Computed values

compound & case & method & distance from the Sn solute to the nearest Ru atom [Å] & Bader charge of the Sn solute [e] & volume of the Voronoi polyhedron around the Sn solute [Å³] \\
\hline
tin at the Σ13 (31$\bar{4}$0)[0001] symmetric tilt boundary of hexagonal close-packed Ru & most energetically favourable site, 1 impurity atom per 0.83 nm² & r2SCAN & 2.70 & 0.60 & 16.8 \\